Calculated properties

We ran DFT-PBE on ordered Ba<sub>0.5</sub>Ca<sub>0.5</sub> in Pm-3m, no. 221 and found that its E<sub>form</sub> is 0.0 eV/atom.
We ran hybrid DFT (HSE06) on Tl<sub>3</sub>CdSbO<sub>5</sub> in C2/m, no. 12 and found that its theoretical band gap is 2.0 eV.
We ran r2SCAN+rVV10 on NaCuTe in P4/nmm, no. 129 and found that its density is 5.36 g/cc, its energy relative to competing phases is 28 meV atom⁻¹ and its E<sub>coh</sub> is 3.15 eV/atom.
When NiCoGeO<sub>4</sub> in Imma, no. 74 is calculated with r2SCAN+U (remark: the magnetic order is undecided), the max. atomic moment is 2.49 μB, the saturation magnetisation μ_0M_s is 0.00 T and the FM stabilisation energy against the most favourable competing order is -18.5 meV per magnetic atom.